| Crystal | Space group | Functional | Difference between the maximum and minimum plasma frequencies (r2SCAN) [eV] |
|---|---|---|---|
| Ca3Cu2O4Br2 | I4/mmm, #139 | r2SCAN | 3.60 |
| CaCu2O3 | Pmmn, #59 | r2SCAN | 6.38 |